First-principles data

Q: What does r²SCAN + transition-state theory with a kT/h prefactor give for a Si dangling bond (backed by three Si, a model of the Pb1 centre) near the interface of SiO2 layer on Si(001) (model no. 3) (1.0 Å into the Si from interface 1, total charge +1, reaction: Si-H → bare Si + H in a nearby bond) (remark: one path at one site in one model; the same calculation in HSE06 missed its lab check)?
A: The log10 k_r (s⁻¹, ZPE-corrected, T = 125 °C) is 7.2 and the log10 k_r (s⁻¹, ZPE-corrected, T = 400 °C) is 9.8.

Task: estimate the r²SCAN+rVV10 + transition-state theory with a kT/h prefactor result for O vacancy in the vicinity of the a-InGaZnO4/a-SiO2 interface (model no. 2) (1.8 Å into the amorphous SiO2 from interface 1, total charge 0, reaction: Si-Si + HF → Si-F + H-Si) (remark: one path at one site in one model; may include a change elsewhere in the stack; not checked against measurements).
Answer: log10 k_r (s⁻¹, ZPE-corrected, T = 125 °C) -35.1 and log10 k_r (s⁻¹, ZPE-corrected, T = 400 °C) -15.2